Computed values

When the (110) surface of KAuC2 (P4/mmm) (6.0 Å film) is calculated with r2SCAN meta-GGA, the ionization potential is 5.0 eV.
When the (100) surface plane of CdC₄N₂H₄Cl₂ (C2/m) (11.5 Å film) is calculated with DFT (PBEsol), the ionization potential is 6.4 eV.
We ran TASK on the (010) surface of Al2NP (Cm) (8.7 Å film) and found that its ionization potential is 5.5 eV.
We ran DFT (PBEsol) on the (110) surface plane of calcium silicon nitride (I4̄2d) (7.4 Å film) and found that its ionization potential is 4.5 eV.
When the (110) surface plane of SrCaSi (F4̄3m) (12.9 Å film) is calculated with DFT (PBEsol), the ionization potential is 3.1 eV.
When the (101) surface plane of ordered PbS₀.₅Se₀.₅ (I4₁/amd) (10.7 Å film) is calculated with DFT-LDA, the ionization potential is 4.8 eV.
We ran DFT (PBEsol) on the (100) surface of CaYSe2F (P4/nmm) (4.0 Å film) and found that its ionization potential is 5.2 eV.
We ran DFT-LDA on the (10-11) surface of MgHfO3 (R-3) (8.7 Å film) and found that its ionization potential is 6.7 eV.
We ran DFT (PBEsol) on the (110) surface of Ra2CaWO6 (Fm-3m) (9.0 Å film) (remark: doubtful: the cell isn't fully relaxed) and found that its ionization potential is 5.3 eV.
We ran DFT (PBEsol) on the (100) surface plane of magnesium selenite (Pnma) (11.8 Å film) and found that its ionization potential is 6.7 eV.
When a sheet of Sb4Se3Te3 is calculated with HSE06 hybrid DFT (remark: doubtful), the ionization potential is 5.5 eV.
We ran DFT-LDA on a sheet of GeO and found that its ionization potential is 5.9 eV.